Simulation summary

Crystal & Space group & Case & Theory & Remark & Result \\
\hline
anatase titanium dioxide & I4$_{1}$/amd & Pb incorporated on the Ti sublattice & r2SCAN meta-GGA & this charge state isn't settled & r$_{min}$(Pb–O), charge state q = 0 2.06 Å; off-center displacement of Pb (charge state 0) 0.00 Å; r$_{min}$(Pb–O), charge state q = -2 2.20 Å; off-center displacement of Pb (charge state -2) 0.01 Å \\
dried amorphous SiO$_{2}$ surface with strained, exposed Si and a free OH density of 1.4 nm⁻² & - & O atom (in C7H5CoO2; bonded to C) of reacted CoCp(CO)2 (inserted into a surface Si-O bond), surface coverage 0.69 nm⁻² & PBEsol ΔSCF on r2SCAN+rVV10 geometries & not checked against measurements; one small patch, and a learned potential made the glass; the surface is metastable, as it has a lower form; other products may be lower & core-level O 1s binding-energy shift (relative to O bonded to C in gaseous CoCp(CO)2) -1.81 eV \\
Cd:HfO$_{2}$ in the non-polar Pbcn phase, with Cd on 9.38% of cation sites and compensating V_O on 4.69% of O sites & - & cell and ions relaxed to zero stress, single Hf$_{29}$Cd$_{3}$O$_{61}$ SQS cell & HSE06 on r2SCAN+rVV10 geometries & not checked against measurements & highest occupied electronic level measured from that of the polar Pca2_1 structure, with energies lined up at the anions -0.29 eV; conduction band minimum relative to that of the polar Pca21 phase (aligned at the anions) -0.29 eV \\
the gas-phase dissociation B(OMe) → B + OCH3 & - & - & PBE0-D3(BJ)//ωB97X-D3(BJ) & not checked against measurements & BDE at 0 K 6.10 eV \\
otherwise H-passivated Si(001)-(2×1) surface & - & band of the rock of CH3 bonded to Ge (2 modes per cell) at the reacting site after the step SiH3CH3(g) → SiH3* + CH3* (at neighbouring atoms of two dimers in one row (bare Ge and bare Ge)), 2.4 nm² surface cell & r2SCAN+rVV10 & the product may have lower forms & harmonic wavenumber of the lowest mode in the band 791 1/cm; max. harmonic freq. in the band 795 1/cm \\
a-InGaZnO$_{4}$ (cooling rate 3 K/ps) & - & O vacancy (charge +1; the missing O was bonded to 1 In, 1 Ga and 2 Zn; nearest metals Ga at 1.9 Å, Zn at 2.0 Å, Zn at 2.3 Å, In at 2.5 Å and Zn at 3.0 Å) & HSE06 hybrid DFT & not checked against measurements; a learned potential made the glass & energy with respect to the mean of the two adjacent charge states (positive means this state is never stable) 0.87 eV \\
pristine rhodium (111) substrate & - & C atom (in C8H24N4Ta; bonded to 3 H and N; one of 8 alike) of reacted Ta(NMe2)5 (split into C8H24N4Ta (on Rh) and C2H6N (on Rh)), surface coverage 1.01 nm⁻² & PBEsol ΔSCF on r2SCAN+rVV10 geometries & not checked against measurements; other products may be lower; the hole is probably overscreened in this small cell; a charge-transfer final state, so the main line may lie higher & C 1s photoemission binding-energy shift ΔE$_{b}$ from the C site bonded to 3 H and N in the gas-phase PDMAT precursor, corrected by adding the surface's pre-adsorption work function 0.42 eV \\
cobalt monosilicide & P2$_{1}$3 & unsupported (100) film with a thickness of 0.66 nm, made, 12 atomic planes, top and bottom Co/Si-terminated and truncated 0.87 Å above the next Co/Si plane, ordered O adatoms on the top face at a coverage of 5.2 nm⁻², 300 K, in-plane transport along the less conducting <100> axis & PBEsol on rescaled r2SCAN geometries & not checked against measurements & G$_{ball}$/W (ΔE$_{F}$ = -0.2 eV) 1.60 G₀/nm; G$_{ball}$/W (ΔE$_{F}$ = -0.1 eV) 1.68 G₀/nm; G$_{ball}$/W (ΔE$_{F}$ = +0.1 eV) 2.13 G₀/nm; G$_{ball}$/W (ΔE$_{F}$ = +0.2 eV) 2.93 G₀/nm \\
HfO$_{2}$(-111) (monoclinic, hydroxylated, 2.3 terminal OH nm⁻² + 2.3 bridging OH nm⁻²) & - & Ti atom (in C9H21O3Ti; bonded to 3 O, and to 2 O of the surface) of the adsorbed product of the step O-H* + Ti(OiPr)4 → O-Ti(OiPr)3* + iPrOH, surface coverage 0.76 nm⁻² & HSE06 ΔSCF on r2SCAN+rVV10 geometries & not checked against measurements; the product may have lower forms; less sure for a transition metal in a compound & core-level Ti 2p3/2 binding-energy shift (relative to Ti bonded to 4 O in gaseous Ti(OiPr)4) 0.17 eV \\
short-circuited Mo(110)/Pca2_1-Hf$_{0.5}$Zr$_{0.5}$O$_{2}$(001)/Mo(110) heterostructure & - & 8 cation planes thick, ordered alloy, bcc Mo strained to fit the film, abrupt single-domain model, polarization counted from cubic fluorite, with 1/2 O removed for each outermost cation at its top interface, polarized toward the top interface, planes counted from the interface that the polarization points away from & r2SCAN+rVV10 & not checked against measurements & N(E$_{F}$) in cation plane 7 0.023 per eV per cation; N(E$_{F}$) in cation plane 8 0.26 per eV per cation \\
Σ53 (6-41)[11-2] symmetric tilt grain boundary in CsCl-type RuAl & - & - & PBEsol + Landauer transport & the same calculation in r2SCAN missed its lab check on pure metals' clean boundaries & specific resistance 1.10 fΩ m²; average electron reflection coefficient 59.9 %; Landauer–Büttiker conductance per unit area 0.5457 ×10¹⁵ S/m² \\
cyclo[C(CHCH)CCCHCH]* → cyclo[C(CHC)CCCHCH]* + H* on Ru(10-15) & - & - & rev-vdW-DF2 & this method missed its lab check & E$_{a}$ from the adsorbed reactant 0.52 eV \\
amorphous In-Ga-Zn oxide (In:Ga:Zn = 1:3:2) & - & O atom (bonded to 3 Ga; 2.09 Å from the defect) at an O vacancy holding one H (charge -1; as H on metal; the missing O was bonded to 1 Ga and 3 Zn; nearest metals Ga at 1.6 Å, Zn at 1.6 Å, Ga at 2.0 Å, Ga at 3.2 Å and Ga at 3.3 Å) & r2SCAN meta-GGA & such values missed their lab check; a learned potential made the glass; it may ionize in a larger cell; metals trap two of the electrons, and in HSE06 such forms are almost never as stable as charge +1 & electric quadrupole coupling constant C_Q of the O-17 nucleus 5.07 MHz; electric-field-gradient (EFG) asymmetry η 0.73 \\
cyclo[C(CH3)(SiCl2)CHCHCHCH] adsorbed on Si-terminated PtSi(011) (axes b < a < c) & - & - & RPBE//rev-vdW-DF2 & the same calculation in rev-vdW-DF2 missed its lab check & reaction energy of formation from gaseous CH$_{4}$, SiH$_{4}$, HCl and H$_{2}$ 5.26 eV \\
AlClI adsorbate on Al$_{3}$Ta(110), Al-terminated & - & - & rev-vdW-DF2 & - & shortest adsorbate-to-substrate Al–Ta bond distance 2.61 Å; shortest Al_ads–Al_surf distance 2.89 Å; shortest adsorbate-to-substrate Cl–Al bond distance 2.64 Å; shortest adsorbate-to-substrate I–Al bond distance 3.08 Å; intramolecular Al–Cl bond length of the adsorbed species 2.23 Å; intramolecular Al–I bond length of the adsorbed species 2.60 Å \\
amorphous HfSiO4 & - & one Kr atom & r2SCAN+rVV10 & not checked against measurements; a learned potential made the glass & E(host + gas) − E(host) − E(free gas) at the most stable site (median of 5 cells) -0.22 eV; median of the minimum-energy-site solution energies of 5 cells (ZPVE included, free gas as reference, negative means bound) -0.21 eV \\
HN(CH$_{3}$)$_{2}$* on Si-terminated HfSi(210) (cell axes b < c < a) & - & - & detailed balance with unit sticking on RPBE//rev-vdW-DF2 & the same calculation in rev-vdW-DF2 missed its lab check on binding energies & desorption rate constant at 200 °C, log10(k/s⁻¹) 9.4; desorption rate constant at 300 °C, log10(k/s⁻¹) 10.7; desorption rate constant at 400 °C, log10(k/s⁻¹) 11.5 \\
NH$_{3}$ adsorbate on NiSi$_{2}$(111), Si-terminated & - & - & detailed balance with unit sticking on RPBE//rev-vdW-DF2 & the same calculation in rev-vdW-DF2 missed its lab check on binding energies & desorption rate constant at 200 °C, log10(k/s⁻¹) 12.3; desorption rate constant at 300 °C, log10(k/s⁻¹) 12.8; desorption rate constant at 400 °C, log10(k/s⁻¹) 13.1 \\
gas-phase reaction Zr(MeCp)(OtBu)3 → Zr(MeCp)(OH)(OtBu)2 + Me2C=CH2 & - & - & transition-state theory on r2SCAN-D4//PBE0-D3(BJ) & not checked against measurements & log10 of the high-pressure-limit rate constant in s⁻¹ at 200 °C -11.8; log10 of the high-pressure-limit rate constant in s⁻¹ at 300 °C -7.4; log10 of the high-pressure-limit rate constant in s⁻¹ at 400 °C -4.4 \\
orthorhombic Pca2₁ ZrO$_{2}$ & - & in-plane lattice fixed to the polar phase's (001) plane at -1% biaxial strain, most stable orientation of this phase & HSE06 on r2SCAN+rVV10 geometries & not checked against measurements & ΔE$_{HOMO}$ relative to the polar Pca2_1 film, aligned at the anions 0.00 eV; conduction band edge relative to that of the polar Pca21 film, with levels aligned at the anions 0.00 eV \\
Si–O bond-breaking reaction of HF with the titanium silicate cluster Si(OH)$_{3}$-OTi(OH)$_{3}$ in water & - & 3 extra explicit H2O, [etchant] = 1 M, associative pathway & LC-ωPBE-D3(BJ)/SMD//B3LYP-D4 & this method missed its lab check; includes the metal's uptake of water; the metal may hold too few waters; forms with a further bridge, which can be much lower, were left out & relative free energy of the product complex (PC) at 25 °C, with the sum of the isolated reactants set to zero 7.8 kJ/mol \\
Ga in place of one W atom 1.5 Å below the W(100) surface & - & - & rev-vdW-DF2 & - & perpendicular height of gallium measured from the outermost atoms of the clean surface -1.48 Å; distance of Ga from the ideal lattice position 0.15 Å; shortest Ga–W distance 2.58 Å; Bader effective charge of Ga -0.05 e; maximum atomic displacement d$_{max}$ in the host 0.09 Å \\
GaSb & F-43m & Y on Ga's site at the intrinsic stacking fault on (111), charge 0 & PBEsol on r2SCAN geometries & not checked against measurements & segregation energy at the site closest to the fault plane (negative = bound) -0.186 eV \\
gaseous Ta(NMe2)2 & - & name: bis(dimethylamido)tantalum & binary-encounter-Bethe (BEB) theory on Hartree-Fock orbitals with an ωB97M-V threshold & not checked against measurements; Hartree-Fock's electronic state may differ from DFT's & σ$_{ion}$ (total, electron impact, 8 eV) 0.785 Å²; σ$_{ion}$ (total, electron impact, 10 eV) 1.94 Å²; σ$_{ion}$ (total, electron impact, 12 eV) 3.33 Å²; σ$_{ion}$ (total, electron impact, 15 eV) 5.41 Å²; σ$_{ion}$ (total, electron impact, 20 eV) 9.64 Å²; σ$_{ion}$ (total, electron impact, 30 eV) 15.7 Å² \\